{"compound": "one O atom on suspended monolayer hexagonal BN with a tetravacancy of one N and its three bonded neighbours", "method": "rev-vdW-DF2 on r2SCAN+rVV10 geometries", "remark": "r2SCAN+rVV10 missed the one such barrier measured; bonds of the sheet break open; partly strain, at r2SCAN+rVV10's lattice constant", "saddle-point energy for passage through the sheet relative to the isolated atom [eV]": -5.15, "permeation transition-state energy relative to ½ O2 [eV]": -2.09, "energy at the highest point of the path through the sheet, relative to an adatom on the pristine sheet [eV]": -3.21}
{"compound": "one Nb atom on a free-standing 1H-WS2 sheet with an O impurity on one S site of the upper surface", "method": "RPBE on r2SCAN+rVV10 geometries", "remark": "the same calculation in r2SCAN+rVV10 missed its lab check", "saddle-point energy for permeation relative to the free atom [eV]": 1.28, "energy change from an adatom on the pristine sheet to the transition state for crossing the sheet [eV]": 2.87}
{"compound": "one H atom on free-standing monolayer h-BN with a six-atom hole (one ring)", "method": "r2SCAN+rVV10", "remark": "not checked against measurements; roughly relaxed, and needn't be a minimum or a saddle", "energy at the narrowest point of the widest pore, relative to the free atom [eV]": -0.20}
{"compound": "single Nb atom adsorbed on a free-standing 1H-MoS2 monolayer containing one substitutional Re at one Mo site", "method": "RPBE on r2SCAN+rVV10 geometries", "remark": "the same calculation in r2SCAN+rVV10 missed its lab check", "saddle-point energy for permeation relative to the free atom [eV]": -1.06, "energy change from an adatom on the pristine sheet to the transition state for crossing the sheet [eV]": 1.10}
{"compound": "one Sr atom on free-standing monolayer 1T-PtSe2 with one Pt vacancy", "method": "rev-vdW-DF2 on r2SCAN+rVV10 geometries", "remark": "the same calculation in r2SCAN+rVV10 missed its lab check; the atom pulls one of the sheet's from its place", "saddle-point energy for permeation relative to the free atom [eV]": -3.04, "energy change from an adatom on the pristine sheet to the transition state for crossing the sheet [eV]": -0.81}
{"compound": "lone Cr adatom on a suspended 1H-MoS2 sheet, one layer thick, strained 2% in biaxial tension, with two nearest S vacancies on opposite surfaces", "method": "r2SCAN+rVV10", "remark": "this method missed its lab check; the top is a crossing of two electronic states", "saddle-point energy for permeation relative to the free atom [eV]": -0.55, "relative energy of the pass-through transition state (zero: Cr atom in its bulk) [eV]": 3.20, "energy change from an adatom on the pristine sheet to the transition state for crossing the sheet [eV]": 0.96}
{"compound": "isolated B atom on free-standing 1L h-BN with a hexagonal six-atom pore whose 6 rim atoms are each bonded to one H", "method": "HSE06-D3(BJ) on r2SCAN+rVV10 geometries", "remark": "r2SCAN+rVV10 missed the one such barrier measured; bonds of the sheet break open; changing places with one of the sheet's atoms may be far easier; partly strain, at r2SCAN+rVV10's lattice constant", "saddle-point energy for passage through the sheet relative to the isolated atom [eV]": 0.00, "energy at the highest point of the path through the sheet, relative to an adatom on the pristine sheet [eV]": 0.59}
{"compound": "one Sr atom on free-standing pristine monolayer 1T-SnS2", "method": "RPBE on r2SCAN+rVV10 geometries", "remark": "the same calculation in r2SCAN+rVV10 missed its lab check; may not be converged", "saddle-point energy for permeation relative to the free atom [eV]": -1.46}
{"compound": "isolated Cl atom on free-standing 1L h-BN with a hexagonal six-atom pore whose 6 rim atoms are each bonded to one H", "method": "r2SCAN+rVV10", "remark": "not checked against measurements; roughly relaxed, and needn't be a minimum or a saddle", "energy at the narrowest point of the widest pore, relative to the free atom [eV]": 1.31}
{"compound": "one Si atom on free-standing monolayer 1H-MoS2 with two S vacancies, one in each face and as close as they can be", "method": "HSE06-D3(BJ) on r2SCAN+rVV10 geometries", "remark": "r2SCAN+rVV10 missed the one such barrier measured; bonds of the sheet break open; partly strain, at r2SCAN+rVV10's lattice constant", "saddle-point energy for passage through the sheet relative to the isolated atom [eV]": -2.54}
{"compound": "one N atom on free-standing graphene with a divacancy rebuilt as three pentagons and three heptagons", "method": "r2SCAN+rVV10", "remark": "r2SCAN+rVV10 missed the one such barrier measured; bonds of the sheet break open", "saddle-point energy for passage through the sheet relative to the isolated atom [eV]": -3.56, "permeation transition-state energy relative to ½ N2 [eV]": 1.21, "energy at the highest point of the path through the sheet, relative to an adatom on the pristine sheet [eV]": -3.11}
{"compound": "one Br atom on free-standing graphene with a four-atom hole (one C and its three neighbours) whose 6 rim atoms each carry one H", "method": "rev-vdW-DF2 on r2SCAN+rVV10 geometries", "remark": "r2SCAN+rVV10 missed the one such barrier measured; partly strain, at r2SCAN+rVV10's lattice constant", "saddle-point energy for passage through the sheet relative to the isolated atom [eV]": 0.51, "permeation transition-state energy relative to ½ Br2 [eV]": 1.75, "energy at the highest point of the path through the sheet, relative to an adatom on the pristine sheet [eV]": 1.37}
{"compound": "1H-MoTe2 monolayer, free-standing, with one top-side Te point vacancy and one Re atom", "method": "rev-vdW-DF2 on r2SCAN+rVV10 geometries", "remark": "the same calculation in r2SCAN+rVV10 missed its lab check; the top is a crossing of two electronic states", "saddle-point energy for permeation relative to the free atom [eV]": -1.23, "energy change from an adatom on the pristine sheet to the transition state for crossing the sheet [eV]": 0.30}
{"compound": "1H-MoS2 monolayer (free-standing) with two nearest-possible S vacancies on opposite faces, plus one F atom", "method": "HSE06-D3(BJ) on r2SCAN+rVV10 geometries", "remark": "r2SCAN+rVV10 missed the one such barrier measured; bonds of the sheet break open; partly strain, at r2SCAN+rVV10's lattice constant", "saddle-point energy for passage through the sheet relative to the isolated atom [eV]": -2.87, "permeation transition-state energy relative to ½ F2 [eV]": -2.11, "energy at the highest point of the path through the sheet, relative to an adatom on the pristine sheet [eV]": -1.74}
{"compound": "one Nb atom on a free-standing 1H-WSe2 sheet with an O impurity on one Se site of the upper surface", "method": "r2SCAN+rVV10", "remark": "this method missed its lab check; the highest hop lies on one face, not in the crossing", "saddle-point energy for permeation relative to the free atom [eV]": -1.13, "relative energy of the pass-through transition state (zero: Nb atom in its bulk) [eV]": 5.64, "energy change from an adatom on the pristine sheet to the transition state for crossing the sheet [eV]": 0.57}